At the r²SCAN+rVV10 level, ScBSb2 in Pmma (on the lattice of AlBSb2) shows a density of states within about 0.2 eV of the Fermi level of 0.431 states/eV per atom.
At the WC level, Bi4As in I4/mmm shows a density of states within about 0.2 eV of the Fermi level of 0.663 states/eV per atom.
At the PBEsol level, ordered Na0.5Li0.5VSe2 in P2/m (+1.5% uniaxial strain along [001]) shows a density of states within about 0.2 eV of the Fermi level of 1.006 states/eV per atom, a spin polarisation near the Fermi level of 99.34 %, a largest spin moment on one atom of 1.850 μB, an energy relative to the unstrained cell of 0.845 meV/atom and a uniaxial stress, positive in tension of 0.992 GPa.
According to LDA, Au3Cu3Sn2 in Amm2 (+2.25% shear strain between [001] and [100]) has a density of states within about 0.2 eV of the Fermi level of 0.261 states/eV per atom, an energy relative to the unstrained cell of 1.128 meV/atom and a shear stress of 1.024 GPa.
At the PBE level, potassium aurate (KAuO2) in P-3m1 (on the lattice of AgAuO2) shows a density of states within about 0.2 eV of the Fermi level of 0.632 states/eV per atom and a mean Fermi velocity of 2.221 10⁵ m/s.
At the PBE level, Nb2CoCuSn2 in P3m1 (+3% uniaxial strain along [1-100]) shows a density of states within about 0.2 eV of the Fermi level of 0.866 states/eV per atom, an energy relative to the unstrained cell of 4.920 meV/atom and a uniaxial stress, positive in tension of 2.595 GPa.
According to PBEsol, FeNi5 in P-3m1 (at 4 GPa) has a density of states within about 0.2 eV of the Fermi level of 1.361 states/eV per atom, a spin polarisation near the Fermi level of -74.36 % and a largest spin moment on one atom of 2.541 μB.
According to LDA (VWN), hafnium (Hf) in Fm-3m has a density of states within about 0.2 eV of the Fermi level of 1.521 states/eV per atom.
According to r2SCAN, Zr4Al3 in P6/mmm (+2.4% biaxial strain in the (0001) plane) has a density of states within about 0.2 eV of the Fermi level of 0.429 states/eV per atom, an energy relative to the unstrained cell of 16.60 meV/atom and a mean in-plane stress, positive in tension of 5.410 GPa.
According to r²SCAN+rVV10, ordered Ta0.5Nb0.5OS in Cm has a density of states within about 0.2 eV of the Fermi level of 0.386 states/eV per atom.
According to LDA (VWN), ScAlP2 in R-3m (on the lattice of ScAlAs2) has a density of states within about 0.2 eV of the Fermi level of 0.158 states/eV per atom and a mean Fermi velocity of 4.073 10⁵ m/s.
According to PBE, HfTi2N3 in I4/mmm (+2.4% biaxial strain in the (100) plane) has a density of states within about 0.2 eV of the Fermi level of 0.376 states/eV per atom, an energy relative to the unstrained cell of 18.48 meV/atom and a mean in-plane stress, positive in tension of 11.58 GPa.